DFT results

* wurtzite AlN with Ca on 8.33% of the cation sites and Si on 8.33% of the cation sites, (0001) film at -2% biaxial strain, one quasi-random Al40Ca4Si4N48 cell, uniform polarization reversal through the layered hexagonal structure: r2SCAN meta-GGA (remark: the same calculation in r2SCAN+rVV10 missed its lab check; real films switch at far lower fields) forward intrinsic coercive field (maximum-slope estimate from the switching path) 50.5 MV/cm, Ec,int from the path's maximum slope, backward direction 49.7 MV/cm
* aqueous [Ru(C2H3O2)2(H2O)4]⁺, octahedral, doublet, ligand bound by 2 carboxyl O; ligand, in any protonation state: acetate: ωB97M-V/SMD//B3LYP-D4 with no outer waters intrinsic atomic orbital (IAO) charge of the Ru atom 1.37 e, mean intrinsic atomic orbital charge per acetate ligand -0.53 e, average intrinsic atomic orbital (IAO) charge per coordinated water molecule 0.17 e, net atomic charge of the most positive H from IAO population analysis 0.450 e, spin population at the Ru center 0.91